First-principles data

K$_{4}$FeNi$_{3}$F$_{12}$ (space group Cmmm, orthorhombic) by PBE+U → largest local spin magnetic moment μ$_{spin}$ 3.770 μB
Nb4NiSi3 (space group I4/mcm) by PBE → largest local spin magnetic moment μ$_{spin}$ 0.030 μB
CuVAsO6 (space group Cc) by PBE → largest local spin magnetic moment μ$_{spin}$ 0.596 μB
Li$_{2}$VO$_{3}$ (space group Cc, monoclinic), in the ferromagnetic phase by revPBE → largest local spin magnetic moment μ$_{spin}$ 1.000 μB
Cr3FeCo3B7 (space group Cmcm) by PBE → largest local spin magnetic moment μ$_{spin}$ 1.670 μB
CdNiCl$_{4}$, 2D sheet by PBE+U → largest local spin magnetic moment μ$_{spin}$ 1.685 μB
Cu2CoSnSe4 (space group C2) by PBEsol → largest local spin magnetic moment μ$_{spin}$ 2.013 μB
Na$_{2}$Mn$_{3}$PdO$_{6}$ (space group P-1, triclinic) by r2SCAN → largest local spin magnetic moment μ$_{spin}$ 3.480 μB
LuMn$_{4}$As$_{2}$ (space group P4$_{2}$/mnm, tetragonal) by PBE → largest local spin magnetic moment μ$_{spin}$ 1.600 μB
WMo2ReSe8 (space group P-6m2) by PBE+D3(BJ) → largest local spin magnetic moment μ$_{spin}$ 0.000 μB
Na$_{6}$Ti$_{2}$VF$_{18}$ (space group P-3m1, trigonal) by r2SCAN → largest local spin magnetic moment μ$_{spin}$ 0.970 μB
Lu$_{9}$W$_{4}$Mn (space group P6$_{3}$/mmc, hexagonal) by PBE → largest local spin magnetic moment μ$_{spin}$ 2.620 μB
BaCaFe$_{4}$O$_{7}$ (space group Cc, monoclinic) by r2SCAN → largest local spin magnetic moment μ$_{spin}$ 3.880 μB
CuFeC2O6 (space group R-3), -0.75% biaxial strain in the (0001) plane by PBE+D2 → largest local spin magnetic moment μ$_{spin}$ 3.687 μB
Li2FeP2S6 (space group P312), +0.5% biaxial strain in the (0001) plane by PBEsol+U → largest local spin magnetic moment μ$_{spin}$ 3.678 μB
NiO (space group R-3m), +1.5% uniaxial strain along [11-20] by PBE+U → largest local spin magnetic moment μ$_{spin}$ 1.711 μB; vs observed: unstrained NiO (rhombohedral, R-3m): ordered moment 2 μB (for Ni, neutron diffraction)